{"formula": "the transition state of the gas-phase oxidative addition Cu(acac) + CH3OH → CuH(CH3O)(acac)", "case": "singlet path; acac: acetylacetonate", "xc": "ωB97X-D3(BJ)", "length of the O-H bond being cleaved [Å]": 1.94, "Mayer bond order of the scissile oxygen–hydrogen bond": 0.11, "length of the developing copper–oxygen bond [Å]": 1.78, "Mayer bond order of the forming Cu-O bond": 0.92, "length of the developing copper–hydrogen bond [Å]": 1.41, "Mayer bond order of the forming Cu-H bond": 0.77}
{"formula": "the gas-phase oxidative addition MoBr4 + CH3OH → MoH(CH3O)Br4", "xc": "ωB97X-D3(BJ)", "r(O···H) in the product (cleaved bond) [Å]": 2.58, "Mayer bond index for the cleaved O-H bond in the product": 0.00, "product Mo-O bond length (bond formed by the reaction) [Å]": 1.77, "Mayer bond order of the new Mo-O bond in the product": 1.23, "product Mo-H bond length (bond formed by the reaction) [Å]": 1.63, "Mayer bond order of the new Mo-H bond in the product": 0.84}